DFT results

When RbPu2Br7 (Cmmm) is calculated with r2SCAN+rVV10, the magnetic moment per atom is 0.00 μB/atom.
We ran r2SCAN+U on Mn₄OF₈ (Cc) and found that its average Mn Bader charge is 1.81 e, its average O Bader charge is -1.08 e and its average F Bader charge is -0.77 e.
We ran r2SCAN on Ca₄ZrN₄ (P-1) and found that its slope of E_g versus pressure is 23.4 meV/GPa, its calculated change in band gap per unit volumetric strain is -2.16 eV, its calculated hydrostatic deformation potential of the lowest direct gap (dE/d ln V) is -1.55 eV and its bulk modulus of elasticity is 92.5 GPa.
When AsS₅Cl (P1) is calculated with r2SCAN + spin-orbit coupling, the valence-band spin splitting is 47 meV, the SOC-induced conduction-band spin splitting is 13 meV and the spin-splitting coefficient α_CB is 0.10 eV Å.
When Cs4KF5 (I4/m) is calculated with r2SCAN, the average volume of cesium atoms by Bader partitioning is 35.5 Å^3, the average volume of potassium atoms by Bader partitioning is 21.3 Å^3 and the average volume of fluorine atoms by Bader partitioning is 18.4 Å^3.
When Sc₇Ir₂Se₂ (Imm2) is calculated with r2SCAN, the real part of the dielectric constant at a wavelength of 633 nm is 1.6 and the ε_2 at 633 nm is 13.
When PtRhSbO₆ (P-31c) is calculated with r2SCAN, the average volume of platinum atoms by Bader partitioning is 12.2 Å^3, the average volume of rhodium atoms by Bader partitioning is 12.3 Å^3, the average volume of antimony atoms by Bader partitioning is 8.9 Å^3 and the average volume of oxygen atoms by Bader partitioning is 10.8 Å^3.
When Ca₂Pt₂Al (C2/c) is calculated with r2SCAN, the absolute value of the nuclear quadrupole coupling constant of aluminum is 8.18 MHz and the max. NQR freq. (Al) is 2.35 MHz.
We ran r2SCAN on Ba3HfF10 (Cmcm) and found that its electric field gradient V_zz at Hf is 18.5 ×10²¹ V/m², its asymmetry parameter of the electric field gradient at Hf is 0.72, its absolute value of the nuclear quadrupole coupling constant of hafnium is 1511 MHz and its max. NQR freq. (Hf) is 306 MHz.
We ran r2SCAN+rVV10 on C₅H₁₂CuN₂O₄ (P-1) and found that its average N Bader charge is -0.10 e, its average H Bader charge is 0.04 e, its average Cu Bader charge is 1.15 e, its average C Bader charge is 0.28 e and its average O Bader charge is -0.70 e.
We ran r2SCAN+rVV10 on Rb₂PuSe₃ (C2/m) and found that its absolute value of the spin moment μ_S at the Pu site (SOC included) is 4.03 μ_B and its total spin magnetic moment with spin-orbit coupling is 3.88 μB per formula unit.
When CaMgIr (P-62m) is calculated with r2SCAN, the Drude plasma frequency is 3.09 eV, the square root of the mean-square Fermi velocity is 4.12 ×10⁵ m/s, the electrical resistivity times electron MFP is 22.7 ×10⁻¹⁶ Ω m², the ω_p,min is 2.98 eV, the ħω_p (max) is 3.28 eV and the electrical resistivity times electron mean free path (ρ·λ) for transport along the best axis is 21.0 ×10⁻¹⁶ Ω m².